First-principles data

r²SCAN molecular dynamics gives the recoil ejection of WF from the surface of initially bare W(110), then modified (added F: 7.1 per nm²) (kick along the outward normal to the group WF as a whole with ligands that it shared with its neighbours, which has 10 W-W, 1 W-F and 1 F-W bonds to the surface and whose W lies 1.55 Å below the highest atom, 0.85 nm² cell at 0 K, one trajectory after a recoil of 11.99 eV) a kinetic energy of the WF along the normal (at 16.02 fs) of 10.56 eV, a kinetic energy of the WF along the normal (at 33.33 fs) of 8.23 eV, a kinetic energy of the WF along the normal (at 51.21 fs) of 6.44 eV, a kinetic energy of the WF along the normal (at 74.23 fs) of 4.56 eV, a kinetic energy of the WF along the normal (at 100.27 fs) of 2.95 eV and a kinetic energy of the WF along the normal (at 134.67 fs) of 1.67 eV.